DFT results

Q: What does r²SCAN give for AgAu3Ge in C2/c, #15?
A: The density of states within about 0.2 eV of the Fermi level is 0.272 states/eV per atom.

Task: estimate the r²SCAN result for Al3N2As in I-4m2, #119.
Answer: volume 13.7 Å³/atom